Task: estimate the DFT-PBEsol result for a silicon interstitial defect in zincite (ZnO) (at the lowest point of the migration energy curve) (remark: a rival form or path lies close; not checked against measurements).
Answer: lowest principal value of the force dipole tensor at defect charge q = +4, Fermi level at the top of the valence band (positive when it dilates the crystal) 15.8 eV, middle principal elastic dipole moment at charge +4, Fermi level at VBM (sign convention: positive expands the crystal) 20.4 eV and highest elastic dipole principal value for the defect with charge +4, Fermi level at the top of the valence band (expansion positive) 22.8 eV

Task: estimate the DD-r2SCAN result for Mn on Si's site in β-Si3N4 [P63/m] (in its lowest form at each charge) (remark: the supercell may bias an open shell's anisotropy; not checked against measurements).
Answer: lowest principal value of the force dipole tensor at defect charge q = -2, Fermi level at the top of the valence band (positive when it dilates the crystal) 14.5 eV, middle principal elastic dipole moment at charge -2, Fermi level at VBM (sign convention: positive expands the crystal) 22.0 eV and highest elastic dipole principal value for the defect with charge -2, Fermi level at the top of the valence band (expansion positive) 23.6 eV

Task: estimate the DFT-HSE06 result for W on Si's site in 4H-SiC [P63mc] (in its lowest form at each charge) (remark: not checked against measurements).
Answer: minimum principal component of the elastic dipole tensor for q = 0 (positive = expansive) 7.5 eV, median of the three elastic dipole tensor eigenvalues for the defect with charge 0 (positive when the crystal tends to expand) 13.2 eV and highest principal component of the elastic dipole tensor, P<sub>max</sub> (charge state 0, positive for expansion of the host) 13.2 eV

Q: What does DFT-r2SCAN give for a substitutional nitrogen dopant in diamond cubic Si [No. 227] (energetically preferred configuration in each charge state)?
A: The minimum principal component of the elastic dipole tensor for q = 0 (positive = expansive) is -16.8 eV, the median of the three elastic dipole tensor eigenvalues for the defect with charge 0 (positive when the crystal tends to expand) is -16.8 eV and the highest principal component of the elastic dipole tensor, P<sub>max</sub> (charge state 0, positive for expansion of the host) is -0.3 eV.

Q: What does DFT-r2SCAN give for cobalt replacing gallium in monoclinic InGaZnO<sub>4</sub> [No. 10] (cation-ordered supercell, global-minimum configuration found per charge state) (remark: the supercell may bias an open shell's anisotropy; not checked against measurements)?
A: The lowest principal value of the force dipole tensor at defect charge q = -1, Fermi level at the top of the valence band (positive when it dilates the crystal) is -1.3 eV, the middle principal elastic dipole moment at charge -1, Fermi level at VBM (sign convention: positive expands the crystal) is 2.4 eV and the highest elastic dipole principal value for the defect with charge -1, Fermi level at the top of the valence band (expansion positive) is 5.1 eV.

Q: What does DFT-r2SCAN give for the lithium–oxygen complex (Li<sub>Ga</sub>–O<sub>N</sub>) in α-GaN (energetically preferred configuration in each charge state) (remark: not checked against measurements)?
A: The minimum principal component of the elastic dipole tensor for q = 0 (positive = expansive) is -2.8 eV, the median of the three elastic dipole tensor eigenvalues for the defect with charge 0 (positive when the crystal tends to expand) is 2.6 eV and the highest principal component of the elastic dipole tensor, P<sub>max</sub> (charge state 0, positive for expansion of the host) is 3.0 eV.

Q: What does DFT-HSE06 give for yttrium replacing hafnium in tetragonal HfSiO<sub>4</sub> [No. 141] (energetically preferred configuration in each charge state) (remark: the supercell may bias an open shell's anisotropy; not checked against measurements)?
A: The minimum principal component of the elastic dipole tensor for q = 0 (positive = expansive) is 12.1 eV, the median of the three elastic dipole tensor eigenvalues for the defect with charge 0 (positive when the crystal tends to expand) is 14.5 eV and the highest principal component of the elastic dipole tensor, P<sub>max</sub> (charge state 0, positive for expansion of the host) is 17.7 eV.

Q: What does DFT-HSE06 give for N on O's site next to Si on Hf's site in monoclinic HfO2 [P21/c] (in its lowest form at each charge) (remark: not checked against measurements)?
A: The lowest principal value of the force dipole tensor at defect charge q = -1, Fermi level at the top of the valence band (positive when it dilates the crystal) is -3.5 eV, the middle principal elastic dipole moment at charge -1, Fermi level at VBM (sign convention: positive expands the crystal) is 1.8 eV and the highest elastic dipole principal value for the defect with charge -1, Fermi level at the top of the valence band (expansion positive) is 8.5 eV.